1. rhombohedral BaHgO2 in R-3m: HSE06+D3 net magnetic moment μ 0.00 μB per atom